HSE06 + SOC predicts that electron carriers in Ba<sub>2</sub>CuScO<sub>4</sub> (P4/mmm) has a Seebeck coefficient α for a doping density of 1e+18/cm³ at 600 K of -697 uV/K, a Seebeck coefficient α for a doping density of 1e+19/cm³ at 600 K of -499 uV/K, a Seebeck coefficient α for a doping density of 1e+20/cm³ at 600 K of -304 uV/K and a Seebeck coefficient α for a doping density of 1e+21/cm³ at 600 K of -127 uV/K.